Computed values

r²SCAN+U gives orthorhombic Sr3AcMn2O8 in #38 (at 300 kelvin) (remark: metallic, and in good metals electrons carry most of the heat; the lattice part leaves out scattering by electrons, so may be too high) a lattice thermal conductivity within one 100 nm grain (a) of 3.5 W/(m K), a lattice thermal conductivity within one 100 nm grain (b) of 3.6 W/(m K) and a lattice thermal conductivity within one 100 nm grain (c) of 2.5 W/(m K).